Computed values

With PBE0-D3(BJ), we obtain for the gas-phase reaction GeH2(AsH3) → GeH2 + AsH3 a length of the Ge-As bond to the dissociating ligand before dissociation of 2.527 angstrom, a total Wiberg-Mayer bond order to the dissociating ligand of 0.75, a relaxed force constant of the cleaved bond, before cleavage of 78 N/m, a Bader fragment charge of the leaving ligand before dissociation of 0.15 e and a bond snapping energy (electronic, unrelaxed fragments) of 95 kJ mol⁻¹.